| formula | space group | functional | remark | net spin moment [Bohr magnetons per atom] |
|---|---|---|---|---|
| TlBa3I7 | No. 63 | r2SCAN+rVV10 | - | 0.00 |
| HfTeO5 | No. 15 | r2SCAN meta-GGA | - | 0.00 |
| HfRh2Sn2 | No. 139 | r2SCAN meta-GGA | - | 0.00 |
| BaIr2Sn2 | No. 129 | r2SCAN+rVV10 | - | 0.00 |
| LiAg7Ge4Se4S8 | No. 1 | r2SCANh | - | 0.00 |
| Y2CuSb4 | No. 129 | r2SCAN+rVV10 | - | 0.00 |
| Cs7NaPd4I24 | Cm | HSEsol | - | 0.00 |
| Fe4Ga | No. 87 | r2SCAN meta-GGA | - | 2.08 |
| ErNb2Fe9 | No. 166 | r2SCAN meta-GGA | 4f moments left out | 1.52 |
| Mo2BeB | Amm2 | r2SCAN meta-GGA | - | 0.00 |
| Ca2RhSi2 | C2/m | r2SCAN meta-GGA | - | 0.00 |
| La3SiBr3 | I4132 | r2SCAN+rVV10 | - | 0.00 |
| Pb7BiZr8O24 | P1 | B3LYP | the magnetic order is undecided | 0.03 |
| MnPt4Cu3 | No. 166 | r2SCAN meta-GGA | - | 0.00 |
| CrZr8Ge7O32 | No. 82 | HSE06 hybrid DFT | the magnetic order is undecided | 0.04 |
| AgRhTe4 | P21/c | r2SCAN meta-GGA | - | 0.00 |